GGA-PBEsol run on Si3CO8 [Cmmm] finished: electron effective mass m* = 0.53 mₑ
GGA-PBE run on lead aluminum telluride (PbAl2Te4) [I422] finished: electron effective mass m* = 0.16 mₑ
GLLB-SC run on HgCd3S4 [P3m1] finished: electron effective mass m* = 0.13 mₑ
GGA-PBE run on ordered Ge1.5Si1.5N4 [C2] finished: electron effective mass m* = 0.34 mₑ
GGA-PBEsol run on magnesium bromide (MgBr2), isolated sheet finished: electron effective mass m* = 0.40 mₑ
GGA-PBEsol run on ordered AlSb0.75P0.25 [P-43m] finished: electron effective mass m* = 0.20 mₑ
GGA-PBEsol run on indium gallium aluminum nitride (InGa3Al2N6) [Cm], uniaxial strain ∥ [010]: +1% finished: electron effective mass m* = 0.19 mₑ
SCAN run on MgMnSe2 [P-3m1] (remark: not the ground state) finished: electron effective mass m* = 0.69 mₑ